Simulation summary

[DFT (r2SCAN)] ScRhCuAu (Pmmm): near-Fermi-level density of states (DOS, window half-width ≈ 0.2 eV) = 0.134 states/eV per atom, orientationally averaged unscreened plasma frequency = 3.240 eV, product of resistivity and electron mean free path, averaged over directions = 34.56 10⁻¹⁶ Ω m²
[r²SCAN+SOC] TiHf2NbC4 (No. 25), on the lattice of TiTa2NbC4: near-Fermi-level density of states (DOS, window half-width ≈ 0.2 eV) = 0.208 states/eV per atom
[r²SCAN+D3(BJ)-ATM] CsLiZnF6 (No. 149): near-Fermi-level density of states (DOS, window half-width ≈ 0.2 eV) = 1.104 states/eV per atom
[DFT (r2SCAN)] K3NaN4F2 (Cm): near-Fermi-level density of states (DOS, window half-width ≈ 0.2 eV) = 0.442 states/eV per atom
[LDA (VWN)] CaRh3Ga2 (No. 191), on the lattice of LaRh3Ga2 (remark: doubtful): near-Fermi-level density of states (DOS, window half-width ≈ 0.2 eV) = 0.536 states/eV per atom
[DFT (r2SCAN)] TaFePtPd (I-4m2): near-Fermi-level density of states (DOS, window half-width ≈ 0.2 eV) = 0.692 states/eV per atom, ⟨vF⟩ = 2.976 10⁵ m/s, spin polarization ratio near the Fermi energy = -55.42 %, highest spin moment of any atom = 2.613 μ_B
[DFT-PBEsol] AgFeSe2 (No. 122), on the lattice of AgFeS2: near-Fermi-level density of states (DOS, window half-width ≈ 0.2 eV) = 0.483 states/eV per atom, highest spin moment of any atom = 2.335 μ_B
[r²SCAN+rVV10] YCoAl5 (No. 123), on the lattice of ScCoAl5: near-Fermi-level density of states (DOS, window half-width ≈ 0.2 eV) = 0.248 states/eV per atom
[DFT (LDA)] TiNiAl (No. 194): near-Fermi-level density of states (DOS, window half-width ≈ 0.2 eV) = 0.787 states/eV per atom
[r²SCAN+SOC] Zr3NbN4 (No. 139): near-Fermi-level density of states (DOS, window half-width ≈ 0.2 eV) = 0.381 states/eV per atom
[OFR2] LiAuTe2 (P3m1): near-Fermi-level density of states (DOS, window half-width ≈ 0.2 eV) = 0.579 states/eV per atom, ⟨vF⟩ = 5.245 10⁵ m/s
[DFT-PBEsol] Fe2PtPd (No. 123), +2.4% biaxial strain in the (001) plane, other dimensions held: near-Fermi-level density of states (DOS, window half-width ≈ 0.2 eV) = 0.722 states/eV per atom, ⟨vF⟩ = 4.222 10⁵ m/s, spin polarization ratio near the Fermi energy = -51.82 %, highest spin moment of any atom = 3.024 μ_B, strain energy = 20.50 meV per atom, average in-plane stress (tensile positive) = 9.608 GPa
[LDA+SOC] SrCa3Ag (No. 221) (remark: doubtful): near-Fermi-level density of states (DOS, window half-width ≈ 0.2 eV) = 1.207 states/eV per atom
[hybrid DFT (HSE06)] TaRuCo (P63/mmc), +3% uniaxial strain along [0001]: near-Fermi-level density of states (DOS, window half-width ≈ 0.2 eV) = 0.362 states/eV per atom, strain energy = 15.14 meV per atom, uniaxial normal stress (compression negative) = 11.48 GPa
[r²SCAN-L] HfPd (Cmcm): near-Fermi-level density of states (DOS, window half-width ≈ 0.2 eV) = 0.636 states/eV per atom, ⟨vF⟩ = 3.157 10⁵ m/s
[hybrid DFT (HSE06)] NbCoNiAl (No. 216), +2% uniaxial strain along [111]: near-Fermi-level density of states (DOS, window half-width ≈ 0.2 eV) = 0.397 states/eV per atom, spin polarization ratio near the Fermi energy = -5.23 %, highest spin moment of any atom = 1.817 μ_B
[DFT-PBEsol] Ba5Mg (P-62m): near-Fermi-level density of states (DOS, window half-width ≈ 0.2 eV) = 1.338 states/eV per atom, isotropic shear modulus μ (Hill approximation) = 4.70 GPa, Young's modulus (Voigt–Reuss–Hill average) = 12.10 GPa, C11 = 16.86 GPa, C12 = 10.31 GPa, C13 = 2.46 GPa
[N12] IrNi4 (I4/m): near-Fermi-level density of states (DOS, window half-width ≈ 0.2 eV) = 1.757 states/eV per atom, spin polarization ratio near the Fermi energy = 0.60 %, highest spin moment of any atom = 0.262 μ_B
[HISS] MgPdZn (No. 38): near-Fermi-level density of states (DOS, window half-width ≈ 0.2 eV) = 0.204 states/eV per atom
[DFT-PBEsol] Au2Pd2SnSb (R3m), on the lattice of Au2In2SnSb: near-Fermi-level density of states (DOS, window half-width ≈ 0.2 eV) = 0.502 states/eV per atom, orientationally averaged unscreened plasma frequency = 4.050 eV, unscreened plasma energy in the basal plane = 4.442 eV, intraband plasma frequency ωp (E ∥ c) = 3.119 eV, product of resistivity and electron mean free path, averaged over directions = 17.26 10⁻¹⁶ Ω m², basal-plane resistivity scaling figure of merit (ρ0λ) = 14.83 10⁻¹⁶ Ω m²
[DFT (LDA)] SnPtS2Te2 (No. 10), -2.4% uniaxial strain along [100] (remark: doubtful: it relaxed to a cell whose proportions differ from the given one's by over 8%): near-Fermi-level density of states (DOS, window half-width ≈ 0.2 eV) = 0.330 states/eV per atom, strain energy = 0.982 meV per atom, uniaxial normal stress (compression negative) = -0.462 GPa
[HISS] Rh3NiGa2 (P-3m1): near-Fermi-level density of states (DOS, window half-width ≈ 0.2 eV) = 0.161 states/eV per atom, spin polarization ratio near the Fermi energy = -17.92 %, isotropic shear modulus μ (Hill approximation) = 108.5 GPa, Young's modulus (Voigt–Reuss–Hill average) = 279.3 GPa, C11 = 368.1 GPa, C12 = 145.0 GPa
[BLYP] NiZn2Si (No. 139), on the lattice of NiCu2Si: near-Fermi-level density of states (DOS, window half-width ≈ 0.2 eV) = 0.365 states/eV per atom, ⟨vF⟩ = 7.267 10⁵ m/s, highest spin moment of any atom = 0.000 μ_B
[BEEF-vdW] LaY2Cu (No. 99): near-Fermi-level density of states (DOS, window half-width ≈ 0.2 eV) = 1.529 states/eV per atom
[HSEsol+SOC] AgPtCu4 (No. 216): near-Fermi-level density of states (DOS, window half-width ≈ 0.2 eV) = 0.306 states/eV per atom
[MS-PBEl] TiIrAl (No. 189): near-Fermi-level density of states (DOS, window half-width ≈ 0.2 eV) = 0.295 states/eV per atom
[DFT-PBEsol] YNi2Ge (No. 194): near-Fermi-level density of states (DOS, window half-width ≈ 0.2 eV) = 0.640 states/eV per atom, isotropic shear modulus μ (Hill approximation) = 50.88 GPa, Young's modulus (Voigt–Reuss–Hill average) = 131.2 GPa, C11 = 242.3 GPa, C12 = 105.8 GPa, C13 = 65.18 GPa
[DFT-PBEsol] Cu3SbS4 (No. 215), +2.4% uniaxial strain along [111], other dimensions held: near-Fermi-level density of states (DOS, window half-width ≈ 0.2 eV) = 0.320 states/eV per atom, strain energy = 4.234 meV per atom, uniaxial normal stress (compression negative) = 2.891 GPa
[r²SCAN+rVV10] Mg4AuTl (No. 97): near-Fermi-level density of states (DOS, window half-width ≈ 0.2 eV) = 0.319 states/eV per atom
[r²SCAN+SOC] Cu2Au (No. 63): near-Fermi-level density of states (DOS, window half-width ≈ 0.2 eV) = 0.310 states/eV per atom
[hybrid DFT (HSE06)] La2Pd2SnAs (No. 187), on the lattice of La2Pd2GeAs: near-Fermi-level density of states (DOS, window half-width ≈ 0.2 eV) = 0.392 states/eV per atom
[HISS] TiCoPtCu (No. 216): near-Fermi-level density of states (DOS, window half-width ≈ 0.2 eV) = 0.128 states/eV per atom